sapphire (Al2O3), C_Al-Va_Al associate, charge -1, spin 1/2, about C1 symmetry, nucleus: Al with 6 O at 1.84 to 1.98 Å, 1.87 Å from the atom with the most spin / r2SCAN on HSE06 geometries (remark: the isotropic part lacks core polarization) / isotropic ²⁷Al HFCC: -18.0 MHz / axial part b of the aluminum-27 hyperfine interaction (A∥ = A_iso + 2b): 1.03 MHz